DFT results

With TASK, we obtain for an In-vacancy defect near the Al2O3–In0.5Ga0.5As(001) (cation-terminated) interface (6.4 Å into the In0.5Ga0.5As from interface 2, the lower cation-terminated (001) face of In0.5Ga0.5As against Al2O3, at a site bonded to 4 As) (remark: one site in one model; shallow levels aren't counted; the defect moves or rebonds away from this site) a stable charge with the Fermi level at the VBM of In0.5Ga0.5As of 1 e and a stable charge with the Fermi level at the CBM of In0.5Ga0.5As of -3 e.